Computed values

| crystal | space group | case | method | energy relative to the unstrained cell [meV/atom] | mean in-plane stress, positive in tension [GPa] |
|---|---|---|---|---|---|
| Sr₂BiTaO₆ | Amm2, no. 38 | ε_biax = +2% in the (010) plane | WC | 3.824 | 1.781 |
| Na2O | Fm-3m | +2.4% biaxial strain in the (110) plane, other dimensions held | DFT-PBEsol | 5.163 | 2.488 |